DFT results

With rev-vdW-DF2, we obtain for the reaction Al(CH3CH(CH2)CH3)2I* → Al(CH3CH(CH2)CH3)2* + I* on Al-terminated D023-ZrAl3(110) a Al-I distance in the transition state (breaking bond) of 3.89 Å, a magnitude of the transition state's imaginary frequency (rigid slab) of 23 cm-1, a net Bader charge on the adsorbate in the transition state of -0.58 e and a zero-point correction to the forward barrier of -0.01 eV. Calculations on the reaction Al(dmap)I* → Al(dmap)* + I* on Al/Cu-terminated η2-CuAl(001) (axes b < c < a) (dmap: 1-dimethylamino-2-propoxide) with rev-vdW-DF2 (remark: the saddle has no imaginary mode on a rigid slab) yield a Al-I distance in the transition state (breaking bond) of 3.20 Å, a net Bader charge on the adsorbate in the transition state of -0.30 e and a zero-point correction to the forward barrier of 0.00 eV.